Simulation summary

[PBEsol] C at the Σ5 (001) twist grain boundary in fcc Ir, 1.35 solute atoms per nm² (remark: the same calculation in r2SCAN missed its lab check): E_seg at the most stable site (reference: most stable site in bulk Ir, negative = bound) = -1.06 eV